Computed values

tetragonal MoRh (space group No. 123), -1.6% isotropic strain within the (001) plane by LAK -> electronic density of states near the Fermi level (within about 0.2 eV) 0.495 states/eV per atom, ⟨vF⟩ 7.746 10⁵ m/s
TiMo4Cu (space group F-43m) by DFT (LDA) -> electronic density of states near the Fermi level (within about 0.2 eV) 1.218 states/eV per atom
tetragonal W3Si2 (space group No. 127), +2% biaxial (001) strain at constant perpendicular cell length by DFT-PBEsol -> electronic density of states near the Fermi level (within about 0.2 eV) 0.546 states/eV per atom, E_strained − E_unstrained 19.82 meV per atom, average in-plane stress (tensile positive) 10.53 GPa
tetragonal Fe5Mn3 (space group No. 139) by DFT-PBEsol -> electronic density of states near the Fermi level (within about 0.2 eV) 1.170 states/eV per atom, degree of spin polarisation around EF 52.66 %, G_VRH 105.5 GPa, VRH Young's modulus 277.4 GPa, second-order elastic constant C11 434.8 GPa, second-order elastic constant C12 93.54 GPa
La3Ru2Al3 (space group C2/m) by HSE03 -> electronic density of states near the Fermi level (within about 0.2 eV) 0.495 states/eV per atom
HfZrNi2Si4 (space group P4mm), at 6 GPa by BEEF-vdW -> electronic density of states near the Fermi level (within about 0.2 eV) 0.590 states/eV per atom
In2Cu2BiSb (space group P-4m2), at 1 GPa by DFT-HSE06 (remark: doubtful: the k-mesh, or the interpolation on it, may be too coarse) -> electronic density of states near the Fermi level (within about 0.2 eV) 0.376 states/eV per atom
LuPd3 (space group Pm-3m) by DFT (LDA) -> electronic density of states near the Fermi level (within about 0.2 eV) 0.624 states/eV per atom, ⟨vF⟩ 3.954 10⁵ m/s